Calculated properties

The (11-20) surface of CSi7 (P3m1) (5.4 Å film) was studied in PET-MAD-S 1.6 (machine-learned potential), where its E_surf equals 1.07 J/m2.